ScTe<sub>2</sub>Tl in R-3m, rhombohedral was studied in HSE06, where its net magnetic moment μ equals 0.0 μ_B/atom.
Within PBEsol, Ge<sub>2</sub>Mn<sub>2</sub>Y in I4/mmm, tetragonal is found to have an enthalpy of formation of -0.5 eV per atom.
Within HSE06, Fe<sub>2</sub>Mn<sub>3</sub>Se<sub>6</sub> in P-3m1, trigonal is found to have a computed bandgap energy of 0.6 eV.
FeO in Immm, orthorhombic (start: HSE06) was studied in G0W0@HSE06, where its HSE06+G0W0 band gap equals 2.12 eV, its smallest direct QP gap between same-spin bands from one-shot GW on HSE06 equals 2.67 eV, its exchange splitting of the conduction band minimum from G0W0 on top of HSE06 equals 0.00 eV and its exchange splitting of the valence band maximum from G0W0 on top of HSE06 equals 0.00 eV.